a Ga vacancy near the interface of Al2SiO5 on GaN(0001) (0.8 Å into the GaN from interface 1, the Ga face, (0001), of GaN against Al2SiO5, at a site bonded to 3 N + 1 O) was studied in TASK (remark: one site in one model; one charge is only metastable; the defect moves or rebonds away from this site; includes a wider rearrangement of the stack; not converged with the cell's size; the same calculation in HSE06 missed its lab check), where its ε(+4/+3) − E_VBM, GaN equals -0.56 eV.
Within HISS, an O vacancy with added 2 F near the interface of SiO2 on GaN(1-100) (0.7 Å into the amorphous SiO2 from interface 1) (remark: one site in one model; the same calculation in HSE06 missed its lab check) is found to have an ε(+1/0) − E_VBM, GaN of 1.45 eV.
a (V_O + 2H) defect near the interface of Al2O3 with the GaN(0001) substrate (1.1 Å into amorphous Al2O3 from interface 1 (Ga face, (0001), of GaN)) was studied in r²SCAN (remark: one site in one model; the same calculation in HSE06 missed its lab check), where its ε(+2/0) − E_VBM, GaN equals 1.72 eV.
C on Ga's site with added H near the interface of Si3N4 on the polar faces of GaN (5.7 Å into the GaN from interface 1, the Ga face, (0001), of GaN against Si3N4) was studied in TASK (remark: one site in one model; a metastable level in HSE06; the passivant doesn't stay bonded at the defect; the same calculation in HSE06 missed its lab check), where its ε(+2/+1) − E_VBM, GaN equals 1.99 eV and its ε(+1/0) − E_VBM, GaN equals 1.75 eV.
interstitial O near the HfO2/GaN(0001) interface (4.4 Å into a-HfO2, interface 2 = N-face (000-1) GaN in contact with HfO2, 3 Hf + 1 O bonding in the 0 charge state, 4 Hf bonding in the -2 charge state) was studied in r²SCAN (remark: one site in one model; includes a wider rearrangement of the stack; not converged with the cell's size; the same calculation in HSE06 missed its lab check), where its ε(0/-2) − E_VBM, GaN equals 0.45 eV.